DFT results

KCaScBr6 (P-31c) by r2SCAN with spin–orbit coupling -> valence-band spin-splitting energy 0.00 meV, valence-band spin-splitting coefficient α 0.00 eV Å, SOC-induced conduction-band spin splitting 0.00 meV, linear spin-splitting coefficient of the conduction band 0.00 eV Å
CaAl9ZrO15(BO3) (P63/m) by r2SCAN with spin–orbit coupling -> valence-band spin-splitting energy 0.00 meV, valence-band spin-splitting coefficient α 0.00 eV Å, SOC-induced conduction-band spin splitting 0.00 meV, linear spin-splitting coefficient of the conduction band 0.00 eV Å
Ba2CaWN4 (Pmmn) by r2SCAN with spin–orbit coupling -> valence-band spin-splitting energy 0.00 meV, valence-band spin-splitting coefficient α 0.00 eV Å, SOC-induced conduction-band spin splitting 0.00 meV, linear spin-splitting coefficient of the conduction band 0.00 eV Å
Tl2HfSi2O7 (P21/m) by r2SCAN with spin–orbit coupling -> valence-band spin-splitting energy 0.00 meV, valence-band spin-splitting coefficient α 0.00 eV Å, SOC-induced conduction-band spin splitting 0.00 meV, linear spin-splitting coefficient of the conduction band 0.00 eV Å
Tl2SnI4 (Cmmm) by r2SCAN with spin–orbit coupling -> valence-band spin-splitting energy 0.00 meV, valence-band spin-splitting coefficient α 0.00 eV Å, SOC-induced conduction-band spin splitting 0.00 meV, linear spin-splitting coefficient of the conduction band 0.00 eV Å
CsNa2Cu3As2 (R-3m) by r2SCAN with spin–orbit coupling -> valence-band spin-splitting energy 0.00 meV, valence-band spin-splitting coefficient α 0.00 eV Å, SOC-induced conduction-band spin splitting 0.00 meV, linear spin-splitting coefficient of the conduction band 0.00 eV Å
Lu3O2F5 (Pnma) by r2SCAN with spin–orbit coupling -> valence-band spin-splitting energy 0.00 meV, valence-band spin-splitting coefficient α 0.00 eV Å, SOC-induced conduction-band spin splitting 0.00 meV, linear spin-splitting coefficient of the conduction band 0.00 eV Å
Mg2NbN3 (Cmc21) by r2SCAN with spin–orbit coupling -> valence-band spin-splitting energy 8 meV, SOC-induced conduction-band spin splitting 0.00 meV